## boron nitride (BN) (F4̄3m, No. 216), F_N, +1 charge state with 1 unpaired e⁻
r2SCAN results
distance from F to B (the 3 nearest B): 1.74 Å
distance from F to B (the 4th nearest B): 2.07 Å

## amorphous Al2O3 with 7.2 F per nm², surface Al atom (bonded to F and 3 O; 1.6 Å below the adsorbate-free surface's top heavy atom) beside intact adsorbed H2S, coverage 0.90 per nm²
r2SCAN+rVV10 results
remark: one small patch, and a learned potential made the glass; the surface is metastable, as it has a lower form; a bond of the surface opens
bond length Al-F: 1.65 Å
shortest bond length Al-O: 1.76 Å
longest bond length Al-O: 1.85 Å

## CF₃C(O)₂CHC(O)CFO/Cu(111)
rev-vdW-DF2 results
remark: this method missed its lab check
formation energy (against H2O(g), CH4(g), HF(g) and H2(g)): 9.87 eV

## atomic H adsorbed on Co/Si-terminated CoSi(100) precovered with 20.5 Co per nm², surface cell area 1.17 nm²
rev-vdW-DF2 results
remark: this method missed its lab check on clean surfaces
formation energy (against H2(g)): -0.61 eV
change in adsorption energy from the clean surface (positive if weaker): -0.39 eV

## amorphous Si₃N₄ with surface densities of 4.3 NH₂ and 4.3 NH per nm², reaction N-H* + HfCl4 → N-HfCl3* + HCl at a full inhibitor layer of 1,2-ethanedithiol (bound by ethanedithiol + NH2* → C2H5S2* + NH3; 3.4 per nm²), 1.16 nm² surface unit cell, gas-phase pressure of 10 Pa
transition-state theory on r2SCAN+rVV10 results
remark: not checked against measurements; from a constrained structure, not a true saddle; its edge-sharing tetrahedra may be unusually reactive; one patch of a glass that a learned potential made; the reference layer relaxed to a lower form; the slab has a lower form; with estimated vibrations
log10 of the net rate per site in s⁻¹, ignoring competing reactions (150 °C): -11.7
log10 of the net rate per site in s⁻¹, ignoring competing reactions (250 °C): -9.1
log10 of the net rate per site in s⁻¹, ignoring competing reactions (350 °C): -8.0

## CCHCHCHCHO/Rh(211)
RPBE//rev-vdW-DF2 results
remark: the same calculation in rev-vdW-DF2 missed its lab check
formation energy (against CH4(g), H2O(g) and H2(g)): 6.50 eV

## interstitial F at the tetragonal MoSi₂(110)/Si-terminated 3C-SiC(111) coincidence interface, most stable site, solute coverage 1 atom per 0.71 nm², 4:9 coincidence cell, 0.1° rotation, SiC strained -2% and -2.3%
r2SCAN results
remark: an idealized interface, with no sites tried inside the SiC
shortest F-Si distance from the solute: 1.72 Å
shortest F-Mo distance from the solute: 2.28 Å
Bader charge of the F solute: -0.98 e
Voronoi volume of the F solute: 12.0 Å³

## the reaction Mo(C6H6)2* → Mo(C6H6)* + C6H6* on Mo(321)
optB88-vdW//rev-vdW-DF2 results
remark: the same calculation in rev-vdW-DF2 missed its lab check; DFT didn't follow the whole path
activation barrier from the adsorbed reactant: 0.14 eV
energy of the transition state relative to the gas-phase reactant: -4.42 eV

## inward diffusion of O at the ferromagnetic Co(0001) surface, O areal density 2.1 nm⁻², from the energetically preferred site in the top 2.15 Å to that 2.15–4.3 Å below the surface
rev-vdW-DF2 results
overall barrier (without zero-point energy): 1.76 eV
zero-point correction to the barrier: 0.01 eV
rate prefactor (300 °C): 5.1e+12 s⁻¹

## the reaction SiHOH* → SiOH* + H* on Ru(10-11)
RPBE//rev-vdW-DF2 results
remark: not checked against measurements
reaction energy (each species adsorbed separately): -0.82 eV

## underdense amorphous InGaZnO₄ of density 5.53 g/cm³, Ga atom (neighbours O at 1.80, 1.91, 1.94 and 1.95 Å; nearest metal Zn at 2.79 Å; 2.25 Å from the defect) at an O vacancy holding two H (charge +1; as two H on metals; the missing O was bonded to 2 In, 1 Ga and 1 Zn; nearest metals Ga at 1.7 Å, Zn at 2.0 Å, In at 2.6 Å, In at 2.9 Å and Ga at 3.1 Å)
LAK on r2SCAN geometries results
remark: a learned potential made the glass; the structure isn't a minimum in HSE06; the isotropic part lacks core polarization; this form is never the stable one in HSE06
isotropic ⁶⁹Ga hyperfine coupling: -92.4 MHz
principal ⁶⁹Ga hyperfine value (smallest in size): -78.4 MHz
principal ⁶⁹Ga hyperfine value (middle in size): -98.8 MHz
principal ⁶⁹Ga hyperfine value (largest in size): -99.9 MHz

## P63mc 4H-SiC with 2.78% P occupancy of the Si sublattice (1.3×10²¹ cm⁻³), periodic neutral impurity centers of 3m symmetry, pseudo-cubic site with a first shell of 4 C, pristine r2SCAN lattice vectors, non-SOC calculation
TASK on r2SCAN geometries results
remark: the same calculation in HSE06 missed its lab check; another form is close in energy, and other methods may prefer it
optical effective mass of the electrons: 0.435 m_e
unscreened plasma energy: 2.06 eV